Computed values

r2SCAN+SOC predicts that MgY4Te5 (I4/m) (remark: doubtful: it includes the strain energy of another functional's geometry) has a formation energy from the elements of -1.4 eV/atom.
r2SCAN+D3(BJ)-ATM predicts that AgTiZr (P4/nmm, no. 129) has a formation energy from the elements of -0.1 eV/atom.
hybrid DFT (HSE06) predicts that Pt2KCsO4 (Amm2, no. 38) (remark: doubtful: it includes the strain energy of another functional's geometry) has a formation energy from the elements of -0.8 eV/atom.
DFT (r2SCAN) gives AlTiLa3S7 (P63, no. 173) a formation energy from the elements of -2.2 eV/atom.
SevenNet-0+D3(BJ) (machine-learned potential) predicts that Al2BP3 (Imm2, no. 44) has a formation energy from the elements of -0.4 eV/atom.
DFT (r2SCAN) predicts that V3HfN4 (Pm-3m, no. 221) has a formation energy from the elements of -1.3 eV/atom.
DFT (LDA) gives CuCoTi6 (I4/mmm, no. 139) (remark: doubtful: it includes the strain energy of another functional's geometry) a formation energy from the elements of -0.1 eV/atom.
OFR2 gives Zn2Cs2STe2 (C2/m, no. 12) (remark: doubtful: it includes the strain energy of another functional's geometry) a formation energy from the elements of -0.9 eV/atom.
SCAN predicts that SnSi8C (Cm, no. 8) (remark: doubtful: it includes the strain energy of another functional's geometry) has a formation energy from the elements of 0.2 eV/atom.
DFT-PBEsol predicts that BiY4Te3 (I4/mmm, no. 139) has a formation energy from the elements of -1.3 eV/atom.
HSE06+D3(BJ) predicts that a sheet of NbMoSe3Te (Pmn21) (1 layer) (remark: doubtful: it includes the strain energy of another functional's geometry) has a formation energy from the elements of -0.5 eV/atom.
DFT-PBEsol gives NiCoLa2O5 (P-1, no. 2) (remark: doubtful) a formation energy from the elements of -2.3 eV/atom.
DFT-PBEsol gives MgAc2O4 (I4/mmm) a formation energy from the elements of -3.2 eV/atom.
DFT-PBEsol gives La2Si2O7 (C2/m, no. 12) a formation energy from the elements of -3.3 eV/atom.
DFT (r2SCAN) predicts that La2TaNbO8 (Cm) has a formation energy from the elements of -3.5 eV/atom.
DFT (LDA) gives PtAg (Pmmn) (remark: doubtful: it includes the strain energy of another functional's geometry) a formation energy from the elements of 0.0 eV/atom.